First-principles data

HfZrO4 (hafnium zirconium oxide) (#7), H interstitial paired with a substitutional Ga impurity at the Hf site, polar orthorhombic phase, Hf and Zr in alternate (001) planes, charge 0, atom: Ga with 6 O at 1.95 to 2.07 Å, part of the defect
functional: PBEsol ΔSCF on r²SCAN geometries
remark: such values missed their lab check, which had only other elements
Ga 2p BE shift referenced to the gallium-on-hafnium defect with charge -1: 0.16 eV

beta-Ga2O3 (C2/m), F on O's site next to a vacancy of O, charge +1, on the O site with 3 Ga at 1.84 to 1.94 Å, atom: Ga with 2 O at 1.87 to 1.89 Å, 1 F at 2.05 Å and 1 Ga at 2.49 Å, 1.5 Å from the defect
functional: r²SCAN ΔSCF
remark: such values missed their lab check, which had only other elements
Ga 2p binding energy shift with respect to the corresponding site in the pristine bulk: 0.49 eV
Ga 2p XPS chemical shift vs. the mean of all gallium sites in the defect-free crystal: 0.53 eV
initial-state component of the gallium 2p XPS chemical shift, referenced to the same crystallographic site in the defect-free host: 0.89 eV
final-state contribution to the Ga 2p core-level shift relative to the same site in the perfect crystal: -0.40 eV

a-InGaO (In:Ga = 3:1), Ga atom (neighbours O at 1.81, 1.84, 1.85 and 1.92 Å; nearest metal In at 3.09 Å; 2.06 Å from the defect) at an O vacancy (charge +2; the missing O was bonded to 1 In and 2 Ga; nearest metals Ga at 2.1 Å, In at 2.3 Å, Ga at 2.8 Å, In at 3.4 Å and Ga at 3.4 Å)
functional: LAK ΔSCF on r²SCAN geometries
remark: not checked against measurements; a learned potential made the glass; includes a lasting rearrangement of the glass; without the cell's charged background, about 0.2 eV higher per unit of positive charge
Ga 2p core-level shift (CLS) from the mean Ga binding energy in the pristine film: 0.39 eV

corundum (Al2O3), substitutional Ga impurity at the Al site paired with a substitutional F impurity at the O site, charge -1, atom: Ga with 5 O at 2.02 to 2.49 Å and 1 F at 2.31 Å, part of the defect
functional: r²SCAN ΔSCF
remark: such values missed their lab check, which had only other elements
Ga 2p BE shift referenced to the gallium-on-aluminum defect with charge 0: -2.44 eV
initial-state term of ΔEB(Ga 2p) (reference: Ga on the Al site, defect charge 0): -2.05 eV
final-state contribution to the Ga 2p core-level shift relative to Ga on the Al site in charge state 0: -0.39 eV

InGaZnO4 (amorphous, low density, 5.53 g/cm³), Ga atom (with a share of the trapped electrons; neighbours O at 1.89, 1.89 and 1.91 Å; nearest metal In at 2.73 Å; 1.66 Å from the defect) at an O vacancy (charge 0; the missing O was bonded to 2 In and 1 Ga; nearest metals In at 1.5 Å, Ga at 1.7 Å, In at 2.5 Å, Zn at 3.2 Å and In at 3.5 Å)
functional: r²SCAN ΔSCF
remark: not checked against measurements; a learned potential made the glass
Ga 2p core-level shift (CLS) from the mean Ga binding energy in the pristine film: -0.32 eV

amorphous In-Ga-Zn oxide (In:Ga:Zn = 10:1:1), Ga atom (with a share of the trapped electrons; neighbours O at 1.85 and 1.86 Å; nearest metal In at 2.90 Å; 2.86 Å from the defect) at an O vacancy holding one H (charge -1; as H on metal; the missing O was bonded to 3 In; nearest metals In at 2.1 Å, In at 2.2 Å, In at 2.4 Å, Ga at 2.9 Å and In at 3.5 Å)
functional: HSE06 ΔSCF on r²SCAN geometries
remark: not checked against measurements; a learned potential made the glass; it may ionize in a larger cell; metals trap two of the electrons, and in HSE06 such forms are almost never as stable as charge +1; includes a lasting rearrangement of the glass; without the cell's charged background, about 0.2 eV higher per unit of positive charge
Ga 2p core-level shift (CLS) from the mean Ga binding energy in the pristine film: -0.45 eV

amorphous 3:2:1 indium-gallium-zinc oxide, Ga atom (neighbours O at 1.87, 1.91, 1.93 and 2.31 Å; H at 1.56 Å; nearest metal Ga at 2.97 Å; 1.56 Å from the defect) at interstitial H (charge -1; as H on metal; nearest metals Ga at 1.6 Å, In at 2.5 Å, In at 2.7 Å, Ga at 3.2 Å and Ga at 3.3 Å)
functional: LAK ΔSCF on r²SCAN geometries
remark: not checked against measurements; a learned potential made the glass; usually not the lowest form at this charge; includes a lasting rearrangement of the glass; without the cell's charged background, about 0.2 eV higher per unit of positive charge
Ga 2p core-level shift (CLS) from the mean Ga binding energy in the pristine film: -0.18 eV

non-crystalline SiO2 on the (-201) plane of beta-phase Ga2O3, Ga atom (bonded to 6 O at 1.94 to 2.06 Å; 7.0 Å into the β-Ga2O3 from the interface) in a stack
functional: r²SCAN ΔSCF on HSE06 geometries
remark: atoms' shifts narrowly missed their lab check; one small model of the interface
EB(Ga 2p) − mean EB(Ga 2p, β-Ga2O3 interior): -0.02 eV

GaAs (gallium arsenide), substitutional Si impurity at the Ga site, charge +1, atom: Ga with 4 As at 2.44 to 2.49 Å, 4.0 Å from the defect
functional: r²SCAN ΔSCF
remark: such values missed their lab check, which had only other elements; one k-point can split like atoms by about 0.3 eV
Ga 2p binding energy shift with respect to the pristine bulk: 0.28 eV
initial-state Ga 2p binding-energy shift with respect to the pristine crystal: 0.28 eV
final-state relaxation contribution to the Ga 2p BE shift from the perfect-lattice value: 0.00 eV

amorphous 2:3:1 indium-gallium-zinc oxide, Ga atom (neighbours O at 1.92, 1.97, 2.00, 2.00 and 2.05 Å; H at 1.78 Å; nearest metal In at 3.01 Å; 1.78 Å from the defect) at interstitial H (charge -1; as H on metal; nearest metals Ga at 1.8 Å, In at 2.0 Å, Ga at 2.8 Å, Ga at 3.0 Å and Ga at 3.2 Å)
functional: HSE06 ΔSCF on r²SCAN geometries
remark: not checked against measurements; a learned potential made the glass; usually not the lowest form at this charge; without the cell's charged background, about 0.2 eV higher per unit of positive charge
Ga 2p core-level shift (CLS) from the mean Ga binding energy in the pristine film: -0.29 eV

amorphous 1:3:6 indium-gallium-zinc oxide, metal with a share of the trapped electrons at an O vacancy holding one H (charge -1; with two electrons trapped on metals)
functional: r²SCAN ΔSCF
remark: not checked against measurements; a learned potential made the glass; without the cell's charged background, about 0.2 eV higher per unit of positive charge; some sites may ionize in a larger cell; some sites aren't minima in HSE06; some sites include a lasting rearrangement of the glass; most sites are probably less stable than at charge +1
Ga 2p BE shift vs. the defect-free film's Ga mean (average of 7 Ga sites): -0.49 eV
Ga 2p binding energy minus its mean value in the defect-free film (minimum over 7 Ga sites): -0.80 eV
highest Ga 2p core-level shift among 7 Ga sites, relative to the mean Ga 2p binding energy of the defect-free film: -0.20 eV

amorphous In-Ga oxide (In:Ga = 1:5), Ga atom (neighbours O at 1.84, 1.89, 1.96, 2.00 and 2.03 Å; nearest metal Ga at 3.07 Å; 2.43 Å from the defect) at interstitial H (charge +1; as a hydroxyl; nearest metals Ga at 2.3 Å, Ga at 2.4 Å, Ga at 2.5 Å, Ga at 2.8 Å and Ga at 3.4 Å)
functional: r²SCAN ΔSCF
remark: not checked against measurements; a learned potential made the glass; includes a lasting rearrangement of the glass; without the cell's charged background, about 0.2 eV higher per unit of positive charge
Ga 2p core-level shift (CLS) from the mean Ga binding energy in the pristine film: 0.21 eV

pseudomorphic GaP on Si(001), Ga atom (bonded to 2 Si at 2.36 Å and 2 P at 2.41 Å; at the interface) in a stack
functional: HSE06 ΔSCF
remark: atoms' shifts narrowly missed their lab check; one small model of the interface
Ga 2p core-electron binding energy shift (ΔCEBE), with the GaP interior average set to zero: -0.75 eV

a-GaZnO (Ga:Zn = 5:1), Ga atom (with a share of the trapped electrons; neighbours O at 1.86, 1.88 and 1.93 Å; nearest metal Ga at 2.45 Å; 1.53 Å from the defect) at an O vacancy (charge 0; the missing O was bonded to 3 Ga; nearest metals Ga at 1.5 Å, Ga at 1.9 Å, Ga at 2.5 Å, Ga at 3.1 Å and Ga at 3.5 Å)
functional: HSE06 ΔSCF on r²SCAN geometries
remark: not checked against measurements; a learned potential made the glass
Ga 2p core-level shift (CLS) from the mean Ga binding energy in the pristine film: -0.67 eV

amorphous In-Ga-Zn oxide (In:Ga:Zn = 1:1:2), Ga atom (neighbours O at 1.81, 1.84 and 1.85 Å; H at 1.66 Å; nearest metal Zn at 2.98 Å; 1.66 Å from the defect) at an O vacancy holding one H (charge +1; as H on metal; the missing O was bonded to 1 Ga and 2 Zn; nearest metals Ga at 1.8 Å, Zn at 2.0 Å, Zn at 2.5 Å, Zn at 3.5 Å and Zn at 3.7 Å)
functional: LAK ΔSCF on r²SCAN geometries
remark: not checked against measurements; a learned potential made the glass; without the cell's charged background, about 0.2 eV higher per unit of positive charge
Ga 2p core-level shift (CLS) from the mean Ga binding energy in the pristine film: 0.41 eV

amorphous SiO2 on amorphous InGaZnO4, Ga atom (bonded to 4 O at 1.84 to 1.90 Å; 2.0 Å into the amorphous InGaZnO4 from the interface) in a stack
functional: PBEsol ΔSCF on HSE06 geometries
remark: atoms' shifts narrowly missed their lab check; one small model of the interface
Ga 2p binding energy shift relative to the average inside the amorphous InGaZnO4: -0.17 eV
Ga 2p binding-energy shift in the initial-state approximation, referenced to the mean line inside the amorphous InGaZnO4 layer: -0.22 eV
final-state contribution to the Ga 2p core-level shift relative to the mean line inside the amorphous InGaZnO4: 0.05 eV

amorphous 2:1:1 indium-gallium-zinc oxide, Ga atom (with a share of the trapped electrons; neighbours O at 1.82, 1.83 and 1.91 Å; nearest metal Ga at 2.48 Å; 3.33 Å from the defect) at an O vacancy holding one H (charge -1; as H on metal; the missing O was bonded to 1 In, 1 Ga and 1 Zn; nearest metals Zn at 1.9 Å, In at 2.2 Å, Ga at 2.4 Å, Ga at 3.0 Å and Ga at 3.4 Å)
functional: r²SCAN ΔSCF
remark: not checked against measurements; a learned potential made the glass; metals trap two of the electrons, and in HSE06 such forms are almost never as stable as charge +1; includes a lasting rearrangement of the glass; without the cell's charged background, about 0.2 eV higher per unit of positive charge
Ga 2p core-level shift (CLS) from the mean Ga binding energy in the pristine film: -0.59 eV

Si3N4-on-GaN heterostructure with (1-100) substrate orientation, Ga atom (bonded to 4 N at 1.93 to 1.99 Å; 1.7 Å into the GaN from the interface) in a stack
functional: r²SCAN ΔSCF on HSE06 geometries
remark: atoms' shifts narrowly missed their lab check; one small model of the interface
Ga 2p core-electron binding energy shift (ΔCEBE), with the GaN interior average set to zero: 0.19 eV

amorphous 2:1:3 indium-gallium-zinc oxide, Ga atom (neighbours O at 1.81, 1.84 and 1.87 Å; H at 1.58 Å; nearest metal Zn at 2.93 Å; 1.58 Å from the defect) at interstitial H (charge -1; as H on metal; nearest metals Ga at 1.6 Å, Ga at 2.0 Å, Zn at 2.6 Å, Zn at 3.1 Å and In at 3.3 Å)
functional: HSE06 ΔSCF on r²SCAN geometries
remark: not checked against measurements; a learned potential made the glass; usually not the lowest form at this charge; without the cell's charged background, about 0.2 eV higher per unit of positive charge
Ga 2p core-level shift (CLS) from the mean Ga binding energy in the pristine film: -0.27 eV

amorphous In-Ga-Zn oxide (In:Ga:Zn = 3:1:1), Ga atom (neighbours O at 1.81, 1.82, 1.87 and 1.87 Å; nearest metal In at 3.00 Å), defect-free, quenched sample 3
functional: r²SCAN ΔSCF
remark: not checked against measurements; a learned potential made the glass
Ga 2p core-level shift (CLS) from the mean Ga binding energy in the pristine film: -0.07 eV

amorphous In-Ga-Zn oxide (In:Ga:Zn = 5:1:3), Ga atom (with a share of the trapped electrons; neighbours O at 1.93, 1.95, 2.05 and 2.12 Å; nearest metal Zn at 2.66 Å; 1.61 Å from the defect) at an O vacancy (charge 0; the missing O was bonded to 1 Ga and 2 Zn; nearest metals Ga at 1.6 Å, Zn at 1.7 Å, Zn at 1.7 Å, Zn at 3.0 Å and Zn at 3.2 Å)
functional: HSE06 ΔSCF on r²SCAN geometries
remark: not checked against measurements; a learned potential made the glass
Ga 2p core-level shift (CLS) from the mean Ga binding energy in the pristine film: -0.02 eV

amorphous 1:2:1 indium-gallium-zinc oxide, Ga atom (with a share of the trapped electrons; neighbours O at 1.87, 1.88 and 1.93 Å; nearest metal In at 2.56 Å; 4.06 Å from the defect) at interstitial H (charge -1; as a hydroxyl; nearest metals Zn at 2.3 Å, Ga at 2.4 Å, Zn at 2.9 Å, In at 2.9 Å and Ga at 3.0 Å)
functional: LAK ΔSCF on r²SCAN geometries
remark: not checked against measurements; a learned potential made the glass; metals trap two of the electrons, and in HSE06 such forms are almost never as stable as charge +1; includes a lasting rearrangement of the glass; without the cell's charged background, about 0.2 eV higher per unit of positive charge
Ga 2p core-level shift (CLS) from the mean Ga binding energy in the pristine film: -0.53 eV

SiO2 on the polar faces of GaN, Ga atom (bonded to 4 N at 1.89 to 2.20 Å; 2.0 Å from the defect's centre; 3.2 Å into the GaN from the interface at the N face (000-1) of GaN) at interstitial H (charge +1; 5.2 Å into the GaN from the interface at the N face (000-1) of GaN) in a stack
functional: HSE06 ΔSCF
remark: atoms' shifts narrowly missed their lab check; one small model of the interface
Ga 2p CLS vs. the mean BE in the defect-free GaN interior: 1.10 eV

amorphous 1:1:4 indium-gallium-zinc oxide, Ga atom (neighbours O at 1.84, 1.84 and 1.87 Å; H at 1.61 Å; nearest metal Zn at 3.19 Å; 1.61 Å from the defect) at an O vacancy holding two H (charge 0; as two H on metals; the missing O was bonded to 2 Ga and 1 Zn; nearest metals Zn at 1.9 Å, Ga at 1.9 Å, Ga at 2.1 Å, Ga at 3.0 Å and Ga at 3.1 Å)
functional: HSE06 ΔSCF on r²SCAN geometries
remark: not checked against measurements; a learned potential made the glass; includes a lasting rearrangement of the glass
Ga 2p core-level shift (CLS) from the mean Ga binding energy in the pristine film: -0.14 eV